Computed values

Fm-3m MgO(100) on R3m GeTe(11-20) by r2SCAN+rVV10 with HSE06 band edges -> valence band offset E_v(MgO) − E_v(GeTe) -1.57 eV, conduction band offset E_c(MgO) − E_c(GeTe) 4.41 eV
R-3m BaTiF6 (01-12) grown on F-43m InP (110) by r2SCAN+rVV10 with HSE06 band edges -> valence band offset E_v(BaTiF6) − E_v(InP) -5.34 eV, conduction band offset E_c(BaTiF6) − E_c(InP) -0.0867 eV
Fm-3m BaF2 (110) grown on Pmc21 ScAlN2 (110) [wurtzite (10-10)] by r2SCAN+rVV10 with HSE06 band edges -> valence band offset E_v(BaF2) − E_v(ScAlN2) -4.26 eV, conduction band offset E_c(BaF2) − E_c(ScAlN2) 0.366 eV
P-3m1 Ag2BaS2(0001) on P-3m1 BaMg2P2(0001) by r2SCAN+rVV10 with HSE06 band edges -> valence band offset E_v(Ag2BaS2) − E_v(BaMg2P2) -0.783 eV, conduction band offset E_c(Ag2BaS2) − E_c(BaMg2P2) -0.552 eV
Pnma Mg2SiO4(010) on R-3c Al2O3(01-12) by r2SCAN+rVV10 with HSE06 band edges -> valence band offset E_v(Mg2SiO4) − E_v(Al2O3) 0.390 eV, conduction band offset E_c(Mg2SiO4) − E_c(Al2O3) -1.02 eV
Pnnm PtO2(010) on Pnma CaSnO3(100) by r2SCAN+rVV10 with HSE06 band edges -> valence band offset E_v(PtO2) − E_v(CaSnO3) 1.63 eV, conduction band offset E_c(PtO2) − E_c(CaSnO3) -0.466 eV
Cc Cu2SiS3 (010) grown on Pn-3m Cu2O (110), coincidence cell 2 by r2SCAN+rVV10 with HSE06 band edges -> valence band offset E_v(Cu2SiS3) − E_v(Cu2O) 0.0216 eV, conduction band offset E_c(Cu2SiS3) − E_c(Cu2O) 0.576 eV
Pm-3m CsPbCl3(100) on Fm-3m Ar(100) by r2SCAN+rVV10 with HSE06 band edges -> valence band offset E_v(CsPbCl3) − E_v(Ar) 6.00 eV, conduction band offset E_c(CsPbCl3) − E_c(Ar) -2.86 eV
Pnma YAlO3 (100) grown on R-3 MnTiO3 (10-14) by r2SCAN+rVV10 with HSE06 band edges -> valence band offset E_v(YAlO3) − E_v(MnTiO3) -1.79 eV, conduction band offset E_c(YAlO3) − E_c(MnTiO3) 2.21 eV
Pmn21 Cu2CdSiS4 (010) grown on P63mc ZnS (10-10) by r2SCAN+rVV10 with HSE06 band edges -> valence band offset E_v(Cu2CdSiS4) − E_v(ZnS) 0.569 eV, conduction band offset E_c(Cu2CdSiS4) − E_c(ZnS) -0.515 eV
Fd-3m C (111) grown on Pnnm InS (010), coincidence cell 2 by r2SCAN+rVV10 with HSE06 band edges -> valence band offset E_v(C) − E_v(InS) -0.704 eV, conduction band offset E_c(C) − E_c(InS) 2.71 eV
P63/mmc MgMoN2(0001) on P63/mmc WSe2(0001) by r2SCAN+rVV10 with HSE06 band edges -> valence band offset E_v(MgMoN2) − E_v(WSe2) 1.17 eV, conduction band offset E_c(MgMoN2) − E_c(WSe2) 1.03 eV
F-43m CdS (110) grown on I-43m Li3NbO4 (110) by r2SCAN+rVV10 with HSE06 band edges -> valence band offset E_v(CdS) − E_v(Li3NbO4) 1.41 eV, conduction band offset E_c(CdS) − E_c(Li3NbO4) -1.96 eV
C2/c Li3TaO4(001) on C2/m Ga2O3(100) by r2SCAN+rVV10 with HSE06 band edges -> valence band offset E_v(Li3TaO4) − E_v(Ga2O3) -0.0349 eV, conduction band offset E_c(Li3TaO4) − E_c(Ga2O3) 1.95 eV
I41/amd TiO2 (112) grown on F-43m SiGe (110) by r2SCAN+rVV10 with HSE06 band edges -> valence band offset E_v(TiO2) − E_v(SiGe) -3.29 eV, conduction band offset E_c(TiO2) − E_c(SiGe) -0.710 eV
P-4m2 AlGaAs2(112) [zincblende (110)] on F-43m ScPtSb(110) by r2SCAN+rVV10 with HSE06 band edges -> valence band offset E_v(AlGaAs2) − E_v(ScPtSb) -0.979 eV, conduction band offset E_c(AlGaAs2) − E_c(ScPtSb) -0.00609 eV
Pn-3m SiC2N4 (110) grown on F-43m CdTe (110) by r2SCAN+rVV10 with HSE06 band edges -> valence band offset E_v(SiC2N4) − E_v(CdTe) -1.66 eV, conduction band offset E_c(SiC2N4) − E_c(CdTe) 2.61 eV
R-3m KLaTe2 (11-20) grown on P-3m1 La2O2Se (01-11) by r2SCAN+rVV10 with HSE06 band edges -> valence band offset E_v(KLaTe2) − E_v(La2O2Se) 0.664 eV, conduction band offset E_c(KLaTe2) − E_c(La2O2Se) -0.638 eV
I41/amd ScPO4(110) on P42/mnm TiO2(100), fit 2 by r2SCAN+rVV10 with HSE06 band edges -> valence band offset E_v(ScPO4) − E_v(TiO2) -0.790 eV, conduction band offset E_c(ScPO4) − E_c(TiO2) 2.54 eV
Pm-3m BaSnO3(100) on Fd-3m Si(110), fit 2 by r2SCAN+rVV10 with HSE06 band edges -> valence band offset E_v(BaSnO3) − E_v(Si) -2.47 eV, conduction band offset E_c(BaSnO3) − E_c(Si) -0.998 eV
Fm-3m GeTe (100) grown on C2/m Ga2O3 (100) by r2SCAN+rVV10 with HSE06 band edges -> valence band offset E_v(GeTe) − E_v(Ga2O3) 3.19 eV, conduction band offset E_c(GeTe) − E_c(Ga2O3) -0.693 eV
F-43m CdTe (111)A grown on R-3m Bi2Te3 (0001), coincidence cell 2 by r2SCAN+rVV10 with HSE06 band edges -> valence band offset E_v(CdTe) − E_v(Bi2Te3) 0.710 eV, conduction band offset E_c(CdTe) − E_c(Bi2Te3) 1.74 eV; vs measured: the interface of CdTe with Bi2Te3: valence band offset 0.22 eV (Bi2Te3's edge is the higher, (111) face, type-I interface on CdTe(111), XPS and UPS), conduction band offset 1.12 eV (CdTe's edge is the higher, (111) face, type-I interface on CdTe(111), XPS and UPS)
F-43m GaAs (100) grown on P4/nmm Ba2OTe (001) by r2SCAN+rVV10 with HSE06 band edges -> valence band offset E_v(GaAs) − E_v(Ba2OTe) 0.890 eV, conduction band offset E_c(GaAs) − E_c(Ba2OTe) -0.220 eV
P4/nmm PrOI (001) grown on I-42d CuInS2 (110) by r2SCAN+rVV10 with HSE06 band edges (remark: 4f levels left out) -> valence band offset E_v(PrOI) − E_v(CuInS2) -1.05 eV, conduction band offset E_c(PrOI) − E_c(CuInS2) 2.09 eV
Pmc21 ScAlN2(110) [wurtzite (10-10)] on F-43m AlP(110) by r2SCAN+rVV10 with HSE06 band edges -> valence band offset E_v(ScAlN2) − E_v(AlP) -1.20 eV, conduction band offset E_c(ScAlN2) − E_c(AlP) 0.749 eV
F-43m HoNiSb (110) grown on F-43m GaAs (110) by r2SCAN+rVV10 with HSE06 band edges (remark: 4f levels left out) -> valence band offset E_v(HoNiSb) − E_v(GaAs) 0.259 eV, conduction band offset E_c(HoNiSb) − E_c(GaAs) -0.633 eV
R-3m SnSb2Te4 (0001) grown on R-3m B (10-11) by r2SCAN+rVV10 with HSE06 band edges -> valence band offset E_v(SnSb2Te4) − E_v(B) -0.109 eV, conduction band offset E_c(SnSb2Te4) − E_c(B) -1.94 eV
P63/mmc GaSe (0001) grown on P63/mmc WSe2 (0001) by r2SCAN+rVV10 with HSE06 band edges -> valence band offset E_v(GaSe) − E_v(WSe2) -0.356 eV, conduction band offset E_c(GaSe) − E_c(WSe2) 0.0225 eV
P63/mmc MoS2(0001) on P63/mmc WS2(0001) by r2SCAN+rVV10 with HSE06 band edges -> valence band offset E_v(MoS2) − E_v(WS2) -0.232 eV, conduction band offset E_c(MoS2) − E_c(WS2) -0.290 eV
R-3m Sb2Te3 (0001) grown on I41/amd TbAsO4 (100) by r2SCAN+rVV10 with HSE06 band edges (remark: 4f levels left out) -> valence band offset E_v(Sb2Te3) − E_v(TbAsO4) 4.26 eV, conduction band offset E_c(Sb2Te3) − E_c(TbAsO4) -1.53 eV
P42/nmc ZrO2 (001) grown on Pa-3 MgTe2 (100) by r2SCAN+rVV10 with HSE06 band edges -> valence band offset E_v(ZrO2) − E_v(MgTe2) -3.78 eV, conduction band offset E_c(ZrO2) − E_c(MgTe2) 0.170 eV
P42/mnm GeO2 (110) grown on R-3m SrCN2 (11-20) by r2SCAN+rVV10 with HSE06 band edges -> valence band offset E_v(GeO2) − E_v(SrCN2) -0.882 eV, conduction band offset E_c(GeO2) − E_c(SrCN2) -1.54 eV